According to r2SCAN, MoB (I41/amd) (-4.5% uniaxial strain along [001]) has an average strain perpendicular to the loading direction of 1.227 %.